{"formula": "Zr3CN", "sg": "R-3", "xc": "PET-MAD-S 1.6 (machine-learned potential)", "bulk modulus K [GPa]": 167}
{"formula": "VW3CN3", "sg": "Cm", "xc": "PET-OMAD-S (machine-learned potential)", "bulk modulus K [GPa]": 293}
{"formula": "ordered Mg0.5Zn0.5Se", "sg": "P3m1", "xc": "PET-OMat-S (machine-learned potential)", "bulk modulus K [GPa]": 49}
{"formula": "ordered Sn0.2Si0.3Ge0.5", "sg": "R3m", "xc": "SevenNet-l3i5 (machine-learned potential)", "bulk modulus K [GPa]": 65}
{"formula": "ZrPtGe", "sg": "F-43m", "xc": "DFT (PBE)", "bulk modulus K [GPa]": 145}
{"formula": "Al3P2As", "sg": "P3m1", "xc": "PET-OMAD-S (machine-learned potential)", "bulk modulus K [GPa]": 78}
{"formula": "niobium metal (Nb)", "xc": "PW91", "bulk modulus K [GPa]": 170, "observed": "bulk modulus = 170 GPa (bcc)"}
{"formula": "ordered Mg0.6Zn0.4O", "sg": "Immm", "xc": "DFT (PBE)", "bulk modulus K [GPa]": 155}